According to DFT-PBEsol, diffusion of interstitial Ag in GaN (path: the lowest for long-range travel within one plane, charge +1) (remark: a rival form or path lies close; not checked against measurements) has an activation volume for migration (positive when the barrier increases with pressure) of 0.2 Å^3, a dE_m/dε for in-plane biaxial strain, (001) plane (ε > 0 in tension) of -50 meV/%, a minimum strain derivative of the migration barrier over orientations, uniaxial stress along [100] (tensile strain positive) of -22 meV/% and a maximum strain derivative of the migration barrier over orientations, uniaxial stress along [100] (tensile strain positive) of -6 meV/%.

According to ωB97M-V//ωB97X-D3(BJ), the gas-phase dissociative electron attachment e⁻ + Rh(MeCp)(C2H4)2 → Rh(MeCp)(C2H4)⁻ + C2H4 (remark: not checked against measurements) has a thermodynamic threshold energy at 0 K of 0.60 eV.

According to B2GP-PLYP-D3(BJ)//ωB97X-D3(BJ), the gas-phase ion-pair formation e⁻ + AlBr3(NHMe2) → AlBr2(NHMe2)⁺ + Br⁻ + e⁻ (remark: not checked against measurements) has a thermodynamic threshold energy at 0 K of 7.14 eV.

At the LAK on r²SCAN geometries level, an O atom (bonded to 2 In and 1 Ga; 2.79 Å from the defect) at interstitial H (charge -1; as H on metal; nearest metals Ga at 1.6 Å, Ga at 2.4 Å, Ga at 2.7 Å, Ga at 2.8 Å and Zn at 3.4 Å) in amorphous 1:2:1 indium-gallium-zinc oxide (remark: such values missed their lab check; a learned potential made the glass; usually not the lowest form at this charge) shows a ¹⁷O QCC (C_Q) of 5.11 MHz.

At the HSE06 (partly with r²SCAN force constants) + T-matrix and Boltzmann transport level, V_In in InN (direction-averaged, q = -3, n_def = 1e20 cm⁻³, carrier-phonon scattering not included) (remark: the same calculation in r2SCAN missed its lab check on dopants that give free carriers; the defect's scattering is probably a little low; a lower structure may have been missed; this charge state may not be the stable one) shows a suppression of the phonon thermal conductivity at 300 K of 72 % and a defect-induced thermal resistivity at 300 K of 20 m K/kW.

At the harmonic transition-state theory on r²SCAN+rVV10//rev-vdW-DF2 level, the surface reaction CH₃N(CH)CH₃_ads → CH₃N(C)CH₃_ads + H_ads on single-crystal W(110) (remark: the same calculation in rev-vdW-DF2 missed its lab check on barriers) shows a log10 of the rate constant of the forward reaction in s⁻¹ at 200 °C of 10.1, a log10 of the rate constant of the forward reaction in s⁻¹ at 300 °C of 10.7, a log10 of the rate constant of the forward reaction in s⁻¹ at 400 °C of 11.1 and a log10 kb (s⁻¹ per site, unit coverages) at 300 °C of 3.6.

According to LAK on r²SCAN geometries, a Zn atom (bonded to 4 O at 1.94 to 2.04 Å) in melt-quenched amorphous InGaZnO₄ (quench rate 270 K/ps) (pristine, quenched model 5) (remark: such values missed their lab check; a learned potential made the glass) has a C_Q(⁶⁷Zn) of 26.7 MHz.

At the HSE06 on r²SCAN+rVV10 geometries level, monoclinic HfO₂, space group P21/c, doped with strontium (3.12% of cation sites) and containing 1.56% compensating oxygen vacancies (coherent with the (111) plane of the polar phase at +3% biaxial strain, in its own most stable orientation, one SQS supercell (Hf₃₁SrO₆₃)) (remark: not checked against measurements) shows a total energy relative to the ferroelectric orthorhombic (Pca2_1) film of -35.6 meV per formula unit.

According to dielectric-dependent r²SCAN hybrid on r²SCAN geometries, the Shockley partial of 90° character in AlAs (space group F4̄3m) (Burgers vector 1/6⟨112⟩, line along ⟨110⟩, glide plane (111), core structure: glide set, with the single-period reconstruction, dipole array with cores 20 Å apart) (remark: the same calculation in r2SCAN missed its lab check; the cell has little or no gap, so it may not be converged; an electronic state is unsure) has a core energy relative to the lowest-energy core structure in r2SCAN, average of the Al and As cores of 0.048 eV/Å.

At the r²SCAN on r²SCAN+rVV10 geometries level, a surface Ru atom (bonded to 9 Ru, and to N of the adsorbate; level with the adsorbate-free surface's top heavy atom) beside intact adsorbed aniline on Ru(0001) (clean surface) (areal coverage of 0.99 per square nanometer) shows a ground-state QTAIM charge of Ru of 0.09 e and a Ru Bader charge (core-hole state, incl. hole charge) of -0.19 e.

According to LAK on r²SCAN geometries, a Ga atom (bonded to 4 O; 3.05 Å from the defect) at an O vacancy (charge 0; the missing O was bonded to 1 In, 1 Ga and 1 Zn; nearest metals Zn at 1.5 Å, Ga at 1.6 Å, In at 2.5 Å, Ga at 3.1 Å and Ga at 3.1 Å) in amorphous 1:3:2 indium-gallium-zinc oxide (remark: such values missed their lab check; a learned potential made the glass) has a ⁷¹Ga quadrupolar coupling constant C_Q of 17.1 MHz.

According to B3LYP-D4/C-PCM, the first transition state in the aqueous cleavage of the Ge-Cl bond of Ge(OH)3-Cl by acid hydrolysis with H3O⁺ (3 further explicit waters, etchant at 1 mol/L, associative path; at this point: Ge-O forms) has a r(Ge–Cl_leaving) of 2.173 Å, an unsigned wavenumber of the imaginary mode of 63 cm⁻¹, a germanium–oxygen separation along the forming bond of 2.665 Å and a bond angle between the attacking and departing groups of 175 °.